r²SCAN shifted to the HSE06 gap gives orthorhombic MgScO₄B (No. 62) an onset of direct absorption at 1 per μm of 6.55 eV, a calculated onset above band gap of 0.13 eV, an onset of direct absorption at 10 per μm of 6.77 eV, a direct absorption at 589 nm of 0.00 per μm and an efficiency of an ideal solar cell 0.5 μm thick by direct absorption of 0.0 %.

r²SCAN+rVV10 shifted to the HSE06 gap gives triclinic LaRbGe₂Cl₈ (No. 2) an onset of direct absorption at 1 per μm of 4.59 eV, a calculated onset above band gap of 0.13 eV, an onset of direct absorption at 10 per μm of 4.69 eV, a direct absorption at 589 nm of 0.00 per μm and an efficiency of an ideal solar cell 0.5 μm thick by direct absorption of 0.0 %.

r²SCAN shifted to the HSE06 gap gives rhombohedral PdZnO₃ (No. 148) an onset of direct absorption at 1 per μm of 2.90 eV, a calculated onset above band gap of 0.14 eV, an onset of direct absorption at 10 per μm of 3.16 eV, a direct absorption at 589 nm of 0.00 per μm and an efficiency of an ideal solar cell 0.5 μm thick by direct absorption of 5.4 %.

r²SCAN shifted to the HSE06 gap gives rhombohedral Rh₃InLi₄O₈ (No. 166) an onset of direct absorption at 1 per μm of 3.48 eV, a calculated onset above band gap of 0.19 eV, an onset of direct absorption at 10 per μm of 3.73 eV, a direct absorption at 589 nm of 0.00 per μm and an efficiency of an ideal solar cell 0.5 μm thick by direct absorption of 1.4 %.

r²SCAN shifted to the HSE06 gap predicts that Pb2Cu3B4O11 (P2/c) has an onset of direct absorption at 1 per μm of 3.99 eV, a calculated onset above band gap of 0.07 eV, an onset of direct absorption at 10 per μm of 4.17 eV, a direct absorption at 589 nm of 0.00 per μm and an efficiency of an ideal solar cell 0.5 μm thick by direct absorption of 0.0 %.

r²SCAN shifted to the HSE06 gap gives monoclinic NbAlCaO₅ (No. 15) an onset of direct absorption at 1 per μm of 5.03 eV, a calculated onset above band gap of 0.24 eV, an onset of direct absorption at 10 per μm of 5.34 eV, a direct absorption at 589 nm of 0.00 per μm and an efficiency of an ideal solar cell 0.5 μm thick by direct absorption of 0.0 %.

r²SCAN shifted to the HSE06 gap predicts that Rb2NpF6 (Cmcm) has an onset of direct absorption at 1 per μm of 4.20 eV, a calculated onset above band gap of 0.24 eV, an onset of direct absorption at 10 per μm of 6.98 eV, a direct absorption at 589 nm of 0.00 per μm and an efficiency of an ideal solar cell 0.5 μm thick by direct absorption of 0.0 %.

r²SCAN+U shifted to the HSE06 gap predicts that orthorhombic VMg₂CaF₈ (No. 65) has an onset of direct absorption at 1 per μm of 6.32 eV, a calculated onset above band gap of 2.43 eV, an onset of direct absorption at 10 per μm of 6.48 eV, a direct absorption at 589 nm of 0.00 per μm and an efficiency of an ideal solar cell 0.5 μm thick by direct absorption of 0.0 %.

r²SCAN+U shifted to the HSE06 gap gives ZnV3O8 (Iba2) an onset of direct absorption at 1 per μm of 3.10 eV, a calculated onset above band gap of 0.15 eV, an onset of direct absorption at 10 per μm of 4.52 eV, a direct absorption at 589 nm of 0.00 per μm and an efficiency of an ideal solar cell 0.5 μm thick by direct absorption of 3.6 %.

r²SCAN shifted to the HSE06 gap predicts that trigonal PbNaKF₆ (No. 163) has an onset of direct absorption at 1 per μm of 6.04 eV, a calculated onset above band gap of 0.20 eV, an onset of direct absorption at 10 per μm of 6.28 eV, a direct absorption at 589 nm of 0.00 per μm and an efficiency of an ideal solar cell 0.5 μm thick by direct absorption of 0.0 %.

r²SCAN shifted to the HSE06 gap predicts that orthorhombic BaB₂O₄ (No. 60) has an onset of direct absorption at 1 per μm of 6.86 eV, a calculated onset above band gap of 0.40 eV, an onset of direct absorption at 10 per μm of 8.05 eV, a direct absorption at 589 nm of 0.00 per μm and an efficiency of an ideal solar cell 0.5 μm thick by direct absorption of 0.0 %.

r²SCAN shifted to the HSE06 gap gives monoclinic BiKP₄O₁₂ (No. 14) an onset of direct absorption at 1 per μm of 6.62 eV, a calculated onset above band gap of 0.08 eV, an onset of direct absorption at 10 per μm of 6.69 eV, a direct absorption at 589 nm of 0.00 per μm and an efficiency of an ideal solar cell 0.5 μm thick by direct absorption of 0.0 %.

r²SCAN+rVV10 shifted to the HSE06 gap gives monoclinic MgKBr₂Cl (No. 11) an onset of direct absorption at 1 per μm of 5.65 eV, a calculated onset above band gap of 0.14 eV, an onset of direct absorption at 10 per μm of 6.45 eV, a direct absorption at 589 nm of 0.00 per μm and an efficiency of an ideal solar cell 0.5 μm thick by direct absorption of 0.0 %.

r²SCAN+rVV10 shifted to the HSE06 gap gives monoclinic OsC₃O₃I₂ (No. 12) an onset of direct absorption at 1 per μm of 3.01 eV, a calculated onset above band gap of 0.05 eV, an onset of direct absorption at 10 per μm of 4.01 eV, a direct absorption at 589 nm of 0.00 per μm and an efficiency of an ideal solar cell 0.5 μm thick by direct absorption of 4.3 %.

r²SCAN shifted to the HSE06 gap gives LiCdSbF6 (P312) an onset of direct absorption at 1 per μm of 4.89 eV, a calculated onset above band gap of 0.36 eV, an onset of direct absorption at 10 per μm of 5.02 eV, a direct absorption at 589 nm of 0.00 per μm and an efficiency of an ideal solar cell 0.5 μm thick by direct absorption of 0.0 %.

r²SCAN+U shifted to the HSE06 gap gives monoclinic Ti₂KF₇ (No. 10) an onset of direct absorption at 1 per μm of 3.20 eV, a calculated onset above band gap of 0.13 eV, an onset of direct absorption at 10 per μm of 5.34 eV, a direct absorption at 589 nm of 0.00 per μm and an efficiency of an ideal solar cell 0.5 μm thick by direct absorption of 1.8 %.

r²SCAN+rVV10 shifted to the HSE06 gap predicts that La2H2ICl3 (P3m1) has an onset of direct absorption at 1 per μm of 4.53 eV, a calculated onset above band gap of 0.01 eV, an onset of direct absorption at 10 per μm of 4.85 eV, a direct absorption at 589 nm of 0.00 per μm and an efficiency of an ideal solar cell 0.5 μm thick by direct absorption of 0.0 %.

r²SCAN+rVV10 shifted to the HSE06 gap predicts that monoclinic HfTl₂I₂Cl₄ (No. 12) has an onset of direct absorption at 1 per μm of 3.88 eV, a calculated onset above band gap of 0.14 eV, an onset of direct absorption at 10 per μm of 3.99 eV, a direct absorption at 589 nm of 0.00 per μm and an efficiency of an ideal solar cell 0.5 μm thick by direct absorption of 0.1 %.

r²SCAN+rVV10 shifted to the HSE06 gap gives triclinic C₂₆H₃₄N₂O₄ (No. 1) an onset of direct absorption at 1 per μm of 5.64 eV, a calculated onset above band gap of 0.01 eV, an onset of direct absorption at 10 per μm of 5.69 eV, a direct absorption at 589 nm of 0.00 per μm and an efficiency of an ideal solar cell 0.5 μm thick by direct absorption of 0.0 %.

r²SCAN shifted to the HSE06 gap predicts that BaPbCd2F8 (I-4m2) has an onset of direct absorption at 1 per μm of 5.95 eV, a calculated onset above band gap of 0.63 eV, an onset of direct absorption at 10 per μm of 5.95 eV, a direct absorption at 589 nm of 0.00 per μm and an efficiency of an ideal solar cell 0.5 μm thick by direct absorption of 0.0 %.

r²SCAN+rVV10 shifted to the HSE06 gap gives K3Mg2PaSe6 (C2/m) an onset of direct absorption at 1 per μm of 3.14 eV, a calculated onset above band gap of 0.26 eV, an onset of direct absorption at 10 per μm of 3.29 eV, a direct absorption at 589 nm of 0.00 per μm and an efficiency of an ideal solar cell 0.5 μm thick by direct absorption of 3.2 %.

r²SCAN+rVV10 shifted to the HSE06 gap predicts that tetragonal Cs₂SbI₅ (No. 107) has an onset of direct absorption at 1 per μm of 2.90 eV, a calculated onset above band gap of 0.27 eV, an onset of direct absorption at 10 per μm of 2.95 eV, a direct absorption at 589 nm of 0.00 per μm and an efficiency of an ideal solar cell 0.5 μm thick by direct absorption of 5.2 %.

r²SCAN+U+rVV10 shifted to the HSE06 gap gives tetragonal MnRbBr₂F (No. 123) an onset of direct absorption at 1 per μm of 5.28 eV, a calculated onset above band gap of 0.25 eV, an onset of direct absorption at 10 per μm of 5.62 eV, a direct absorption at 589 nm of 0.00 per μm and an efficiency of an ideal solar cell 0.5 μm thick by direct absorption of 0.0 %.

r²SCAN+rVV10 shifted to the HSE06 gap gives trigonal Ba₂TeI₂ (No. 164) an onset of direct absorption at 1 per μm of 3.63 eV, a calculated onset above band gap of 0.31 eV, an onset of direct absorption at 10 per μm of 3.78 eV, a direct absorption at 589 nm of 0.00 per μm and an efficiency of an ideal solar cell 0.5 μm thick by direct absorption of 0.7 %.